First-principles data

AuZn₅ (space group P6̄2m, #189), at 2.5 GPa / LDA / computed band gap 0.00 eV
Nb4Co3Ir (space group I4/mmm), -1.5% uniaxial strain along [110] / r²SCAN+SOC / average volume per atom 14.4 A^3/atom
ZrTiMo2Si4 (space group Pm) / PET-MAD-S 1.6 (machine-learned potential) (remark: doubtful: it relaxed to a cell whose proportions differ from the given one's by over 8%) / bulk modulus K 173 GPa
Pd2NiGa (space group P4/mmm) / r2SCAN / longitudinal sound speed in the polycrystalline material 5.041 km/s / S-wave velocity of the polycrystalline material 2.471 km/s / Debye temperature from elastic constants 346.7 K
BaCaCdO₃ (space group Cmcm, #63) / PBEsol / electron band mass 0.46 m₀
CsTlCu2Br3Cl (space group P1) / HSE06 (remark: doubtful: it relaxed to a cell whose proportions differ from the given one's by over 8%) / E_form -1.04 eV/atom
ordered Ba₀.₅Ca₀.₅O (space group P6₃/mmc, #194) / r2SCAN / average volume per atom 16.9 A^3/atom
Mg₂ScAl (space group P4/mmm, #123) / PET-OMAD-S (machine-learned potential) / elastic stiffness coefficient c11 65.22 GPa / elastic stiffness coefficient c12 65.31 GPa / elastic stiffness coefficient c13 27.16 GPa / elastic stiffness coefficient c33 89.41 GPa / elastic stiffness coefficient c44 48.31 GPa